Crystal; Space group; Case; Method; Density of electronic states g(E) within roughly 0.4 eV on either side of the Fermi level [states/eV per atom]
CaPt2ZnSi; P4/nmm; neutral Zn interstitial, 30-atom cell; hybrid DFT (HSE06); 0.320